* Au3La2NdTe3 (No. 189): DFT-PBE volume 28.9 Å³/atom
* LuBiSe3 (P21/m): DFT-HSE06 calculated band gap 1.86 eV
* BiTeBr (Pnma): r²SCAN+D4 magnetic moment 0.00 μB/atom
* Ti<sub>4</sub>Ga<sub>3</sub> (P6/mmm), compare: mixture: BEEF-vdW formation energy in BEEF-vdW -0.389 eV per atom, spread of the formation energy over BEEF-vdW's ensemble 0.106 eV per atom, spread of the energy above the mixture of its competing phases 21 meV per atom, share of the ensemble in which it lies below the mixture of its competing phases 11 %
* Ba<sub>2</sub>SmMoO<sub>6</sub> (C2/m): r²SCAN+U (remark: 4f moments left out) largest atomic moment 0.52 μB, magnetisation 0.00 T, lead of parallel spins over the best other order -14 meV per magnetic atom
* LaCrSbO<sub>6</sub> (C2): r²SCAN+U largest atomic moment 1.69 μB, magnetisation 0.00 T, lead of parallel spins over the best other order -1 meV per magnetic atom
* NaGa4 (I4/mmm): DFT-HSE06 formation energy -0.15 eV/atom
* CaVHO2 (P4/mmm), transition: Néel: PBE+U linear response Curie-Weiss temperature by linear response -648 K, magnon bandwidth by linear response 195 meV, magnon speed by linear response 75.9 km/s